Calculated properties

Compound; Symmetry; System; Functional; Valence band maximum below the vacuum level [eV]
Na₅Cl₄Br (110); C2/m; 7.6 Å thick; HISS; 7.83